DFT results

At the PBEsol on r2SCAN geometries level, amorphous Ru50Ta50 with one added La atom (geometry-optimized from the largest cavities, site average) (remark: not checked against measurements; a learned potential made the glass; other atoms move most in some hops) shows an E_sol at the saddle point of the easiest hop, referenced to bulk La of 3.48 eV.
At the DFT (r2SCAN) level, an extra Ir atom in amorphous Cu50Zr50 (relaxed from the largest voids, mean over sites) (remark: not checked against measurements; a learned potential made the glass; some hops end in hardly any well; other atoms move most in some hops) shows an E_sol at the saddle point of the easiest hop, referenced to bulk Ir of -0.78 eV.